When Sr3Au3Ga8 [C2/m] is calculated with DFT (r2SCAN), the width of the photon-energy range with hyperbolic dispersion is 0.00 eV and the interband ε2 averaged over 800–2500 nm is 55.
We ran DFT (r2SCAN) on Mg3NiIn [C2/m] and found that its width of the photon-energy range with hyperbolic dispersion is 0.00 eV and its interband ε2 averaged over 800–2500 nm is 45.
We ran DFT (r2SCAN) on Eu3Pd2 [R-3] and found that its width of the photon-energy range with hyperbolic dispersion is 0.00 eV and its interband ε2 averaged over 800–2500 nm is 30.
When Zr6IrAu [I4/mmm] is calculated with DFT (r2SCAN), the width of the photon-energy range with hyperbolic dispersion is 0.00 eV and the interband ε2 averaged over 800–2500 nm is 56.
When ZnInAl [P2_1/m] is calculated with DFT (r2SCAN), the width of the photon-energy range with hyperbolic dispersion is 0.00 eV and the interband ε2 averaged over 800–2500 nm is 65.
When Y6Cu5Au [Cmmm] is calculated with DFT (r2SCAN), the width of the photon-energy range with hyperbolic dispersion is 0.00 eV and the interband ε2 averaged over 800–2500 nm is 31.
When ScHfZr2O [P4/mmm] is calculated with DFT (r2SCAN), the width of the photon-energy range with hyperbolic dispersion is 0.00 eV and the interband ε2 averaged over 800–2500 nm is 34.
When La8P3SeS4 [R-3m] is calculated with r2SCAN+rVV10, the width of the photon-energy range with hyperbolic dispersion is 0.00 eV and the interband ε2 averaged over 800–2500 nm is 2.3.